{"formula": "NiGe2", "sg": "Fm-3m", "xc": "r2SCAN", "reflectance at a wavelength of 450 nm [%]": 60, "reflectance at a wavelength of 550 nm [%]": 67, "reflectance at a wavelength of 633 nm [%]": 55, "reflectance at a wavelength of 650 nm [%]": 54}
{"formula": "SrSn2Se4", "sg": "Cmcm", "xc": "r2SCAN+rVV10", "reflectance at a wavelength of 450 nm [%]": 38, "reflectance at a wavelength of 550 nm [%]": 32, "reflectance at a wavelength of 633 nm [%]": 32, "reflectance at a wavelength of 650 nm [%]": 31}